First-principles data

ωB97M-V/SMD//B3LYP-D4 gives the aqueous cleavage of the Si-N bond of Si(OH)F2-NHSiH3 (a cluster model of silicon nitride) by two HF (3 further explicit waters, etchant at 1 mol/L, its parts already together, associative path) (remark: this method missed its lab check) a ΔE_elec of the reactant complex vs. separated reactants of -34.8 kJ/mol, an E_elec rel. to isolated reactants (TS1, Si-F formation/H transfer) of -23.0 kJ/mol, an electronic energy of adduct IM1 with respect to the separated reactants of -59.9 kJ/mol, an electronic energy change from the isolated reactants to transition state 2 (hydrogen transfer) of -55.4 kJ/mol, an electronic energy of the second intermediate (adduct) relative to the isolated reactants of -85.0 kJ/mol and an E_el(product complex) − E_el(separated reactants) of -140.7 kJ/mol.
RPBE at r2SCAN's lattice predicts that a S(Si) center in 4H-SiC (No. 186) (4H polytype, charge -2, C1 symmetry, atom: the defect's S, with 2 C as neighbours) has an Einstein frequency along the stiffest axis (all other atoms fixed) of 344 cm-1.
r2SCAN meta-GGA predicts that cleavage through a sheet of C on N sites in the (100) plane of TiN (Fm-3m) (2.79 C per nm² or 1 per 4 primitive cells of the plane, neutral cell, cut between atomic planes 2.12 Å apart, with Ti and N outermost on both sides) (remark: not checked against measurements) has a relaxed ΔW_sep per C atom (bulk-to-surface E_seg, negative if embrittling) of 0.17 eV, a relative change in relaxed cleavage energy compared with the pristine crystal of 2.6 % and a Griffith work of fracture after relaxation (both fracture surfaces together) of 3.03 J/m².
HSE06 hybrid DFT gives the C(N)–Zr(Al) pair in w-AlN (charge -1, spin 1/2, about Cs symmetry, nucleus: Zr with 4 N at 2.09 to 2.78 Å and 1 C at 2.14 Å, part of the defect and with the most spin) (remark: not checked against measurements) a ⁹¹Zr quadrupole coupling constant C_Q of -21.9 MHz and an electric field gradient asymmetry parameter of 0.38.
optB88-vdW//rev-vdW-DF2 gives the reaction 5 Ti(C6H6)2(g) + 3 SiCl4(g) + 6 H2(g) → Ti5Si3(s) + 10 C6H6(g) + 12 HCl(g) (remark: this method missed its lab check, putting depositions too far uphill) a ΔE_rxn (electronic) of 3.69 eV, a reaction free energy ΔG(T = 200 °C, p_i = 1 bar for each gas) of -1.89 eV, a reaction free energy ΔG(T = 300 °C, p_i = 1 bar for each gas) of -3.08 eV and a reaction free energy ΔG(T = 400 °C, p_i = 1 bar for each gas) of -4.24 eV.
ωB97X-D3(BJ) gives the gas-phase protolysis HfI4 + CH3CH(CH3)OH → Hf(CH3CH(CH3)O)I3 + HI a reaction entropy ΔS_r (298 K, 1 bar) of -0.7 J/(mol K) and a ZPE correction to ΔH_rxn of -13.1 kJ/mol.
ωB97M-V//r2SCAN+rVV10 predicts that the ligand transfer F* + Sn(acac)2 → acac* + SnF(acac), which hands acac to the added Zn atom (originally bonded to 5 F) on (110) surface of ZnF2 with one extra ZnF2 unit (1.65 nm² cell) (remark: r2SCAN+rVV10 missed its lab check on barriers; a higher saddle may lie on the way; a lower path may exist; the saddle covers only a later part of the step; the saddle covers only part of the step) has an E_a,reverse relative to an intermediate of 0.40 eV.
rev-vdW-DF2 + harmonic transition-state theory gives migration of the H atom from a deeper site toward the Al-terminated (100) surface of NiAl (1.5 H atoms/nm², from its most stable site up to 2.15 Å deep to that on the surface, no tunneling) (remark: not checked against measurements) a log₁₀(k/s⁻¹) at 200 °C of 12.1, a log₁₀(k/s⁻¹) at 300 °C of 12.3 and a log₁₀(k/s⁻¹) at 400 °C of 12.4.
optB88-vdW//rev-vdW-DF2 gives dissociation of adsorbed SiI2OH into SiIOH* and I* on Si-terminated Mo5Si3(110) (remark: the same calculation in rev-vdW-DF2 missed its lab check) an E_TS − E_IS, with the adsorbed reactant as initial state of 0.32 eV.
rev-vdW-DF2//r2SCAN+rVV10 gives the reaction Hf* + 4 F* + 2 N2H4(g) → Hf vacancy + HfF4(N2H4)2(g) at a top Hf atom (originally bonded to 6 F) on HfF4(100) (1.52 nm² cell) (remark: not checked against measurements) an overall ΔE per removed atom of 0.62 eV.
rev-vdW-DF2 gives the band of the C-H stretch of CH2 bonded to C and N (the 2nd highest in wavenumber of 3 such; one mode per cell) at the reacting site after the step O-H* + SiMe3(NC4H8) → O-SiMe2(NC4H8)* + CH4 on amorphous SiO2 with 4.1 OH per nm² (1.5 nm² cell) (remark: not checked against measurements; one small patch, and a learned potential made the glass; the product may have lower forms) an infrared intensity I_⊥ (per cell, field perpendicular to the surface plane) of 3.7 km/mol.
HSE06 hybrid DFT gives C on Si's site next to a vacancy of N in beta-Si3N4 (P63/m) (on the N site with 3 Si neighbours at a mean 1.73 Å, net spin 0 μB at charge +1 and 1 μB at charge 0) (remark: such values missed their lab check) a Franck–Condon shift d_FC in charge state +1, from the geometry of charge state 0 of 1.17 eV, a mean number of phonons emitted (Huang–Rhys factor) on relaxing in charge state +1 from the charge 0 geometry of 13, an effective phonon energy ħΩ in charge state +1, along the +1/0 configuration coordinate of 84 meV, a Franck–Condon shift d_FC in charge state 0, from the geometry of charge state +1 of 0.85 eV, a mean number of phonons emitted (Huang–Rhys factor) on relaxing in charge state 0 from the charge +1 geometry of 10 and an effective phonon energy ħΩ in charge state 0, along the +1/0 configuration coordinate of 75 meV.
r2SCAN + harmonic transition-state theory gives O interstitial migration in Mo2C (No. 60) (in the fastest direction, along [001], under 1 bar of O2, as if the solution stayed dilute and no compound formed) (remark: not checked against measurements; the lowest interstitial has a host atom off its site, which may take a high barrier to reach; in the undisturbed crystal it would dissolve less, bind to vacancies more strongly and perhaps move faster; reaching this path from the most stable site may cost more; beyond the dilute limit, so only a formal value) a log10 permeability in atoms/(m·s) at 100 °C of 11.9 and a log10 permeability in atoms/(m·s) at 400 °C of 14.2.
r2SCAN+rVV10 gives one Sr atom on free-standing monolayer 1H-MoTe2 with O in place of one Te of the upper face (at the transition state for passing through) a signed height from the midplane of the layer, positive above of -3.70 Å, a Bader charge of Sr of 1.46 e, a Hirshfeld magnetic moment of Sr of 0.00 μ_B, a M_tot of 0.0 μ_B, a d_min(Sr–Te) of 2.92 Å and an energy required to deform the sheet of 4.88 eV.
DFT-LDA predicts that anatase TiO2 with 1 V for Ti and 1 N for O in 16 formula units (lowest arrangement found, stress-free, space group Pm, the ideal anatase cell's axes a ≤ b) (remark: not checked against measurements; includes local shifts around the defects) has an average Ti polar off-centering along a of 0.000 Å, an average polar displacement of Ti along b of 0.003 Å, an average polar displacement of Ti along c of 0.002 Å and an ionic polarization calculated from formal charges of 4.5 μC cm⁻².
LAK on r2SCAN geometries gives an O atom (bonded to 2 Ga and 1 Zn; to 2 Ga and 2 Zn without the defect; 2.38 Å from the defect) at interstitial H (charge +1; as a hydroxyl; nearest metals Zn at 2.3 Å, Ga at 2.3 Å, Zn at 2.4 Å, Ga at 2.6 Å and Ga at 2.6 Å) in amorphous Ga-Zn oxide (Ga:Zn = 1:1) (remark: such values missed their lab check; a learned potential made the glass) a ¹⁷O NMR quadrupolar coupling parameter C_Q of 3.45 MHz.
LAK on r2SCAN geometries predicts that an O atom (bonded to 3 Ga at 1.84 to 1.93 Å) in Ga2O3 in the amorphous state (defect-free, quenched sample 5) (remark: such values missed their lab check; a learned potential made the glass) has a ¹⁷O NMR quadrupolar coupling parameter C_Q of 5.80 MHz.
r2SCAN meta-GGA gives a Ga atom (bonded to 4 O; 3.03 Å from the defect) at an O vacancy (charge +2; the missing O was bonded to 3 Ga; nearest metals Ga at 1.9 Å, Ga at 2.6 Å, Ga at 2.8 Å, Ga at 3.0 Å and Ga at 3.0 Å) in amorphous Ga-Zn mixed oxide with a molar Ga-to-Zn ratio of 5:1 (remark: not checked against measurements; a learned potential made the glass; includes a lasting rearrangement of the glass; without the cell's charged background, about 0.2 eV higher per unit of positive charge; with the core hole its sign may differ) an initial-state Ga 1s core-level binding energy shift relative to the Ga average in the defect-free film of 0.08 eV and a defect-induced initial-state shift in the Ga 1s binding energy of the same atom of 0.29 eV.
r2SCAN meta-GGA predicts that migration of the Nb(Ta)–V(Ta) pair in Ta (No. 229) (path: the lowest for long-range travel) has an E_mig of 0.79 eV.
r2SCAN+rVV10//rev-vdW-DF2 gives decomposition of surface-bound Rh(cyclo-CCHCHCHCH)(CH2CHCHCH2) to adsorbed Rh(CH2CHCHCH2) and adsorbed cyclo-CCHCHCHCH on rhodium (100) (remark: the same calculation in rev-vdW-DF2 missed its lab check; an adsorbate's ring lies on the surface, and has nearly left its metal) an E_TS − E_IS, with the adsorbed reactant as initial state of 0.81 eV.
r2SCAN meta-GGA gives heavily B-doped Si3Ge (P-4m2) with 1.04% substitution on the Si sublattice (3.8×10²⁰ cm⁻³) (ordered alloy, periodic array of neutral dopants, site beside 4 Si, at the undoped r2SCAN lattice, site symmetry -42m, no spin-orbit coupling) (remark: the same calculation in HSE06 missed its lab check; another form is close in energy, and other methods may prefer it) a calculated doping-induced band gap change between the host-like band edges of -0.028 eV.
r2SCAN+rVV10 gives a gain peak (mostly the C-O stretch of O bonded to C and Ir) in the infrared difference spectrum (after less before, reacting groups only, field normal to the surface, 20 cm-1 line width) of the step Si-H* + Ir(acac)3 → Si-Ir(acac)2* + Hacac on H–Si(100)(2×1) with one Si–H bond per dimer atom (1.2 nm² cell) (remark: not checked against measurements; the product may have lower forms) an IR intensity increase ΔI per cell, as one line of the same peak height of 32 km/mol.
HSE06 on r2SCAN+rVV10 geometries predicts that polar Pca2₁ ZrO2 with cation-site fractions of 6.25% Ge and 6.25% Sn (stress-free, one quasi-random Zr28Ge2Sn2O64 cell) (remark: not checked against measurements) has a calculated band gap (counting any defect levels) of 5.5 eV.
LAK ΔSCF on r2SCAN geometries predicts that a Ga atom (neighbours O at 1.83, 1.83 and 1.86 Å; H at 1.56 Å; nearest metal Ga at 3.13 Å; 1.56 Å from the defect) at an O vacancy holding one H (charge +1; as H on metal; the missing O was bonded to 2 In and 2 Ga; nearest metals Ga at 1.6 Å, In at 2.2 Å, In at 2.3 Å, Ga at 2.6 Å and Ga at 3.6 Å) in amorphous In-Ga mixed oxide with a molar In-to-Ga ratio of 1:1 (remark: not checked against measurements; a learned potential made the glass; without the cell's charged background, about 0.2 eV higher per unit of positive charge) has a Ga 2p chemical shift in binding energy, referenced to the average of all Ga sites in the defect-free film of 0.03 eV.